Simulation summary

At the HSE06 level, a vacancy of O next to a vacancy of Zr in monoclinic ZrO2 in P21/c (charge -1, spin 1/2, on the O site with 3 Zr at a mean 2.09 Å, about C1 symmetry, nucleus: Zr with 7 O at 2.04 to 2.28 Å, 4.55 Å from the atom with the most spin) (remark: this charge is never the stable one) shows a C_Q(⁹¹Zr) of -23.6 MHz, a quadrupolar asymmetry parameter η_Q of 0.05 and a Voronoi spin population of the atom of 0.000 electrons.
At the PBEsol on HSE06 geometries level, the Al_Hf defect in HfZrO₄ in Pc (polar orthorhombic phase, Hf and Zr in alternate (001) planes, charge 0, spin 1/2, about C1 symmetry, nucleus: Zr with 7 O at 2.01 to 2.40 Å, 2.4 Å from the atom with the most spin) (remark: a lower, rearranged state exists) shows a C_Q(⁹¹Zr) of -46.1 MHz and a Voronoi spin population of the atom of -0.006 electrons.